Computed values

When aluminum-site titanium in AlN (charge 0, spin 1/2, about Cs symmetry, nucleus: Al with 4 N at 1.86 to 1.90 Å, 3.17 Å from the atom with the most spin, mean of 2 alike) is calculated with PBEsol on HSE06 geometries, the e²qQ/h of ²⁷Al is 1.94 MHz and the N↑ − N↓ in the atom's Voronoi cell is 0.007 electrons.